DFT results

According to r2SCAN ΔSCF on r2SCAN+rVV10 geometries, a surface Ta atom (bonded to 10 Ta, and to Cl of the adsorbate; level with the adsorbate-free surface's top heavy atom; one of 3 alike) beside intact adsorbed SiMe3Cl on clean Ta(110) (coverage 0.81 per nm²) (remark: its lab check passed, but had no case like this; at best metastable, as a reacted form is lower) has a core-level Ta 4f7/2 binding energy (from the Fermi level, calibrated to one measured line) of 22.04 eV, a core-level Ta 4f7/2 binding-energy shift (relative to the substrate's own line) of 0.47 eV, an initial-state part of the Ta 4f7/2 shift (relative to the substrate's own line) of 0.61 eV and a final-state (screening) part of the Ta 4f7/2 shift (relative to the substrate's own line) of -0.14 eV.